Computed values

the reaction SiH2N(C(CH3)(NCH3))(CH3)* → Me-amd* + SiH2* on Co/Si-terminated CoSi2(110), Me-amd: N,N'-dimethylacetamidinate by rev-vdW-DF2 (remark: this method missed its lab check) → activation energy from the adsorbed reactant 0.43 eV
rearrangement of adsorbed Ta(CH3O)5(NH2) to adsorbed Ta(CH3OH)(CH3O)4(NH) on the N-terminated (10-11) surface of ε-TaN by r2SCAN+rVV10//rev-vdW-DF2 (remark: the same calculation in rev-vdW-DF2 missed its lab check; the barrier may be far too high, as the path may not begin at the reactant's lowest pose; only an estimate, as no saddle converged) → activation energy from the adsorbed reactant 0.93 eV
the reaction AlH3(N(CH3)3)* → AlH3* + N(CH3)3* on Al-terminated Al3Ti(110) precovered with 7.1 CH3 per nm², 1.4 nm² cell by r2SCAN+rVV10//rev-vdW-DF2 (remark: the same calculation in rev-vdW-DF2 missed its lab check on clean surfaces' barriers; an adsorbed state may be short-lived; the layer has a lower arrangement that the search missed; the search may have missed a lower arrangement of the layer; the layer is metastable) → activation energy from the adsorbed reactant 0.35 eV
the reaction Mo(CH2CHCH2)4* → Mo(CH2CHCH2)3(CH2CHCH)* + H* on Mo(110) precovered with 9.1 NH per nm², 1.75 nm² cell by RPBE//rev-vdW-DF2 (remark: the layer rearranges into a higher form than its reference, and a lower one may exist; the layer has a lower arrangement that the search missed; a lower path may have been missed; the reactant is unbound in this method, so this means little) → activation energy from the adsorbed reactant 0.99 eV
conversion of surface-bound cyclopentadienyl into surface-bound cyclo[CCHCHCHCH] and an adsorbed hydrogen atom on the Si/Ti-terminated (0001) face of Ti5Si3 by rev-vdW-DF2 (remark: this method missed its lab check; the program warned about an electronic state) → activation energy from the adsorbed reactant 0.76 eV
reaction Zr(N(CH3)2)* → Zr(CH3NCH2)* + H* on Al-terminated D023-ZrAl3(110) by rev-vdW-DF2 (remark: this method missed its lab check; the barrier may be too low, as DFT didn't follow the whole path) → activation energy from the adsorbed reactant 0.75 eV
SiH2I2(ads) → SiHI2(ads) + H(ads) on Si-terminated tetragonal WSi2(112), CH3-precovered at 4.8 nm⁻², 1.24 nm² cell by rev-vdW-DF2 (remark: this method missed its lab check on clean surfaces' barriers; the surface itself rearranges; the layer rearranges into a higher form than its reference, and a lower one may exist) → activation energy from the adsorbed reactant 1.10 eV, reverse Ea relative to isolated adsorbed products 1.34 eV, transition-state level on the energy profile, with the gas-phase reactant as zero 0.78 eV
the reaction AlHCl* → AlH* + Cl* on Al/Ru-terminated RuAl(110) by r2SCAN+rVV10//rev-vdW-DF2 (remark: the same calculation in rev-vdW-DF2 missed its lab check; the slab's lower magnetic state isn't used) → activation energy from the adsorbed reactant 0.89 eV
dissociation step *Rh(CH2CHCH2)3 → *Rh(CH2CHCH2)2 + *CH2CHCH2 on the (100) facet of Rh by optB88-vdW//rev-vdW-DF2 (remark: the same calculation in rev-vdW-DF2 missed its lab check; a bond is so stretched that an adsorbate may be little more than its pieces; the path may not begin at the reactant's pose; it probably has a faster way to split; the saddle is mainly another motion than the bond's breaking) → activation energy from the adsorbed reactant 0.04 eV
Ir(acac)(CO)2(ads) → Ir(CH3C(O)CC(CH3)O)(CO)2(ads) + H(ads) on Ir(111) at a preadsorbed Zn coverage of 15.5 nm⁻², 1.61 nm² cell, acac: acetylacetonate by rev-vdW-DF2 (remark: this method missed its lab check on clean surfaces' barriers) → activation energy from the adsorbed reactant 2.87 eV, transition-state level on the energy profile, with the gas-phase reactant as zero 1.99 eV
dissociation of adsorbed CH3CHNH into adsorbed CH3CNH and H on Pt(111) by RPBE//rev-vdW-DF2 → activation energy from the adsorbed reactant 0.59 eV, transition-state level on the energy profile, with the gas-phase reactant as zero 0.26 eV
elementary step RuCl2(CO)3* → RuCl2(CO)2* + CO* on Ru(0001) at an Zn precoverage of 15.7 nm⁻², 1.02 nm² cell by rev-vdW-DF2 (remark: this method missed its lab check on clean surfaces' barriers; it may split as it lands) → activation energy from the adsorbed reactant 1.14 eV
reaction Rh(PF3)* → Rh* + PF3* on Al/Rh-terminated RhAl(110) precovered with 7.9 P per nm², 1.01 nm² cell by optB88-vdW//rev-vdW-DF2 (remark: the same calculation in rev-vdW-DF2 missed its lab check on clean surfaces' barriers; the surface itself rearranges; the layer rearranges into a lower form than its reference; the layer has a lower arrangement that the search missed; counts from the reactant's rearranged layer; the top may be too high, as its layer is in a higher form than the reactant's; the search may have missed a lower arrangement of the layer; the barrier may be too low, as DFT didn't follow the whole path) → activation energy from the adsorbed reactant 0.93 eV
CHCHCH(ads) → C2H2(ads) + CH(ads) on η2-phase CuAl(001), Al/Cu-terminated, Miller indices referred to axes b < c < a by RPBE//rev-vdW-DF2 (remark: the surface itself rearranges) → activation energy from the adsorbed reactant 2.21 eV
the reaction AlCl3* → AlCl2* + Cl* on Al-terminated γ-TiAl(110) precovered with 6.6 I per nm², 1.37 nm² cell by rev-vdW-DF2 (remark: this method missed its lab check on clean surfaces' barriers; the surface itself rearranges; the barrier may be far too high, as the path may not begin at the reactant's lowest pose; may include a further rebuilding of the surface) → activation energy from the adsorbed reactant 0.87 eV
AlCl3(ads) → AlCl2(ads) + Cl(ads) on Al-terminated Al3Ta(110), CH3O-precovered at 8.6 nm⁻², 1.4 nm² cell by r2SCAN+rVV10//rev-vdW-DF2 (remark: the same calculation in rev-vdW-DF2 missed its lab check on clean surfaces' barriers; the surface itself rearranges; the layer rearranges into a lower form than its reference; it may split as it lands; the saddle has no imaginary mode on a rigid slab; counts from the reactant's rearranged layer; the top may be too high, as its layer is in a higher form than the reactant's) → activation energy from the adsorbed reactant 1.37 eV
formation of SiBrI* and I* from adsorbed SiBrI2 on (010)-oriented ScSi with Sc/Si surface termination (Miller indices for c < a < b) by rev-vdW-DF2 (remark: this method missed its lab check; further bonds break past the saddle) → activation energy from the adsorbed reactant 0.03 eV
decomposition of SiCl2* to SiCl* + Cl* on Ni/Si-terminated NiSi(111) preloaded with 3.5 Cl/nm², 1.16 nm² cell by RPBE//rev-vdW-DF2 (remark: the saddle has no imaginary mode on a rigid slab; the surface itself rearranges) → activation energy from the adsorbed reactant 0.32 eV, reverse Ea relative to isolated adsorbed products 0.90 eV, difference in gas-referenced transition-state energy between the covered and clean surfaces (covered − clean) 0.66 eV
the reaction AlI3* → AlI2* + I* on Al-terminated Ni2Al3(10-11) by r2SCAN+rVV10//rev-vdW-DF2 (remark: the same calculation in rev-vdW-DF2 missed its lab check; it probably has a faster way to split) → activation energy from the adsorbed reactant 0.33 eV, transition-state level on the energy profile, with the gas-phase reactant as zero -2.69 eV
the reaction SiCl2CH3* → CH3* + SiCl2* on Si-terminated HfSi(210) (axes b < c < a) by RPBE//rev-vdW-DF2 → activation energy from the adsorbed reactant 1.33 eV
the reaction Ru(CO)4* → Ru(CO)3* + CO* on Ru/Si-terminated CsCl-type RuSi(110) precovered with 4.1 CO per nm², 0.97 nm² cell by r2SCAN+rVV10//rev-vdW-DF2 (remark: the same calculation in rev-vdW-DF2 missed its lab check on clean surfaces' barriers; it may split as it lands; the barrier may be too high, as the path starts above the reactants' lowest state; the saddle has no imaginary mode on a rigid slab) → activation energy from the adsorbed reactant 0.32 eV
SiH2Cl2(ads) → SiHCl2(ads) + H(ads) on Si-terminated NiSi2(111), CH2CHCH2-precovered at 5.2 nm⁻², 1.15 nm² cell by optB88-vdW//rev-vdW-DF2 (remark: the same calculation in rev-vdW-DF2 missed its lab check on clean surfaces' barriers; the surface itself rearranges; the layer has a lower arrangement that the search missed; the barrier may be too high, as the path starts above the reactants' lowest state; the layer rearranges into a higher form than its reference, and a lower one may exist; the search may have missed a lower arrangement of the layer) → activation energy from the adsorbed reactant 1.96 eV, reverse Ea relative to isolated adsorbed products 1.94 eV
reaction CH* → C* + H* on Ni-terminated δ-Ni2Si(100) (axes b < a < c) precovered with 13.4 Si per nm², 1.05 nm² cell by RPBE//rev-vdW-DF2 → activation energy from the adsorbed reactant 1.98 eV, difference in gas-referenced transition-state energy between the covered and clean surfaces (covered − clean) -0.12 eV
reaction SiH2Cl2* → SiH2Cl* + Cl* on Si-terminated MnP-type RhSi(011) (axes b < a < c) precovered with 4.4 PF3 per nm², 1.58 nm² cell by optB88-vdW//rev-vdW-DF2 (remark: the same calculation in rev-vdW-DF2 missed its lab check on clean surfaces' barriers) → activation energy from the adsorbed reactant 1.48 eV, reverse Ea relative to isolated adsorbed products 1.82 eV, transition-state level on the energy profile, with the gas-phase reactant as zero 1.02 eV